Compound & Symmetry & Functional & net magnetization [μ_B/atom] & measured \\
\hline
bcc Fe & - & AM05 & 2.16 & saturation moment per atom 2.2 μB (bcc) \\
Sc1 Ta1 Ti4 & No. 216 & PBE & 1.05 & - \\